Computed values

crystal	space group	theory	remark	ΔE$_{f}$ [eV per atom]	experiment
ordered In$_{0.5}$Ga$_{0.5}$As	P3m1, No. 156	PET-OMat-S (machine-learned potential)	-	-0.25	-
NbW$_{3}$CN$_{3}$	Cm, No. 8	PBEsol	-	-0.18	-
Ga$_{2}$AlP$_{3}$	I$\bar{4}$m2, No. 119	MACE-MPA-0 (machine-learned potential)	-	-0.50	-
PbCaHf$_{2}$O$_{6}$	P4/mmm, No. 123	PBE	-	-2.91	-
antifluorite disodium sulfide	Fm$\bar{3}$m, No. 225	r²SCAN	-	-1.29	formation enthalpy -386.6 kJ/mol (298 K)
MoP (molybdenum monophosphide)	Fm$\bar{3}$m, No. 225	PBE	-	-0.01	-
InB$_{7}$N$_{8}$	Imm2, No. 44	optB88-vdW	doubtful: it includes the strain energy of another functional's geometry	-0.59	-
MgNiO$_{2}$	R$\bar{3}$m, No. 166	LDA	doubtful: it includes the strain energy of another functional's geometry	-2.05	-
Hf$_{2}$Si$_{6}$C$_{5}$Ge$_{3}$	P3m1, No. 156	LDA	doubtful: it includes the strain energy of another functional's geometry	0.04	-
Sr$_{2}$RhVO$_{6}$	Fm$\bar{3}$m, No. 225	PBE+U	-	-2.50	-
ScAl$_{2}$Sb$_{3}$	P$\bar{6}$m2, No. 187	PET-OMAD-S (machine-learned potential)	-	-0.28	-
PbSnBr$_{4}$	P4/nmm, No. 129	r2SCAN+rVV10	-	-1.00	-
NiCrF5	C2/c	PBE+U	-	-2.67	-
Sr$_{2}$ZrTiO$_{6}$	Amm2, No. 38	PBE	-	-3.20	-
Y$_{2}$ScInN$_{4}$	C2/m, No. 12	r²SCAN	doubtful: it includes the strain energy of another functional's geometry	-1.48	-
MgZn$_{5}$O$_{6}$	Cm, No. 8	r²SCAN	doubtful: it includes the strain energy of another functional's geometry	-1.87	-
ordered Zr$_{0.25}$Ti$_{0.75}$O$_{2}$	P$\bar{4}$m2, No. 115	rSCAN	doubtful: it includes the strain energy of another functional's geometry	-3.44	-
Cu$_{2}$MgHfS$_{4}$	P$\bar{3}$m1, No. 164	PBE	-	-0.77	-
Sn$_{2}$TiS$_{5}$Se	P3m1, No. 156	rev-vdW-DF2	-	-0.76	-
InAl$_{2}$As$_{2}$Sb	Imm2, No. 44	PBEsol	-	-0.25	-
Au2SnS3	Imm2	PBE	-	-0.03	-
La$_{2}$ScAlO$_{6}$	P4/mmm, No. 123	SevenNet-l3i5 (machine-learned potential)	-	-3.31	-
CuGa$_{5}$Te$_{8}$	P$\bar{4}$2m, No. 111	PBEsol	-	-0.27	-
ScPb$_{2}$BiO$_{6}$	Pmm2, No. 25	r²SCAN	-	-1.77	-